We ran r2SCAN+U on Cu3O5V (space group P-1, No. 2) and found that its crystallographic density D_x is 4.96 g/cm3, its formation energy with respect to competing phases is 41 meV atom⁻¹ and its N(E_F) is 0.19 per eV per atom.

We ran DFT (r2SCAN) on the (113) surface of VNi9In2 (space group P4/mmm) and found that its workfunction is 4.75 eV.